DFT results

amorphous In-Ga-Zn-O (In:Ga:Zn = 1:1:2), Zn atom (neighbours O at 1.84, 1.85 and 1.99 Å; nearest metal Ga at 2.96 Å; 2.58 Å from the defect) at an O vacancy (charge +2; the missing O was bonded to 2 Ga and 1 Zn; nearest metals Zn at 2.6 Å, Ga at 2.9 Å, Ga at 3.0 Å, Zn at 3.1 Å and Zn at 3.2 Å)
functional: HSE06 on r²SCAN geometries
remark: such values missed their lab check; a learned potential made the glass; includes a lasting rearrangement of the glass
⁶⁷Zn quadrupolar coupling constant C_Q: 51.5 MHz
asymmetry parameter of the nuclear quadrupole interaction: 0.70

gas-phase protolysis TaH3Cp2 + CH3C(O)OH → TaH2(CH3C(O)O)Cp2 + H2
functional: transition-state theory with Eckart tunneling on PBE0-D3(BJ)//ωB97X-D3(BJ)
remark: the same calculation in ωB97M-V missed its lab check on rates; part of the path wasn't followed, so the barrier may be higher
common logarithm of the high-pressure limiting rate coefficient in cm³ molecule⁻¹ s⁻¹ at 100 °C: -26.0
common logarithm of the high-pressure limiting rate coefficient in cm³ molecule⁻¹ s⁻¹ at 200 °C: -23.7
common logarithm of the high-pressure limiting rate coefficient in cm³ molecule⁻¹ s⁻¹ at 300 °C: -22.1
common logarithm of the high-pressure limiting rate coefficient in cm³ molecule⁻¹ s⁻¹ at 400 °C: -21.0